DFT results

rhombohedral InAl3P2As2 in R3m, #160, at 2 GPa / HSE06 / calculated bandgap 1.94 eV
trigonal W2TiSe4Te2 in P3m1, #156, using the W2CrSe4Te2 cell parameters / HSE06 / calculated bandgap 0.00 eV
tetragonal CdHgZn2Se4 in P-42m, #111, using the CdHgZn2S4 cell parameters / r²SCANh / calculated bandgap 1.71 eV
triclinic GaCl3 in P-1, #2 / GW (G₀W₀@r²SCAN) / calculated bandgap 7.43 eV
trigonal HfMo2O8 in P-3m1, #164 / HSE06+D3 / calculated bandgap 4.88 eV
monoclinic Mg3PCl3 in Pm, #6 / HSE03 / calculated bandgap 2.63 eV
hexagonal Sn2PbSi in P-6m2, #187, -3% [0001] uniaxial strain, lateral dimensions fixed / PBEsol / calculated bandgap 0.00 eV
Rb2AgRhH6 in P-3m1, -4.5% biaxial strain in the (0001) plane, other dimensions held / HSE12s / calculated bandgap 3.49 eV
MnP-type PdSi in Pnma, -2.4% biaxial strain in the (100) plane / HSE06 / calculated bandgap 0.00 eV [experimental value: unstrained PdSi (B31, Pnma): band gap 0 eV (a metal, no gap)]
trigonal B4NP3 in P3m1, #156 / B1WC / calculated bandgap 1.50 eV
orthorhombic InB3PSb3 in Pmm2, #25 / HSE06 / calculated bandgap 0.00 eV
trigonal SnSi2Ge3 in P3m1, #156, ε_biax = -1.5% in the (0001) plane / HSE06 (remark: doubtful) / calculated bandgap 0.27 eV